| crystal | space group | theory | remark | result |
|---|---|---|---|---|
| ZrN | P6_3/mmc | WC | without LO-TO splitting | ω_max(Γ) 641 cm⁻¹ |
| GaAlNP | Cm | DFT (LDA) | - | atomic volume 14.8 Å³/atom |
| CoAgSi2 | Pmn2_1 | AM05 | - | density of electronic states g(E) within roughly 0.2 eV on either side of the Fermi level 0.399 states/eV per atom |
| MgCd2SnO4 | P3m1 | DFT (LDA) | - | density of electronic states g(E) within roughly 0.2 eV on either side of the Fermi level 0.084 states/eV per atom |
| Zr5TaC4 | P3m1 | DFT-r2SCAN | - | atomic volume 15.4 Å³/atom |
| Ga3AlN2P2 | Cmm2 | DFT-PBEsol | - | formation enthalpy -0.40 eV/atom |
| MgGeO2 | Cm | rev-vdW-DF2 | - | atomic volume 12.1 Å³/atom |
| Ta2C3 | Pnma | PET-OMAD-S (machine-learned potential) | - | frequency of the lowest Γ-point optical mode (negative values denote imaginary frequencies) 106.6 cm⁻¹ |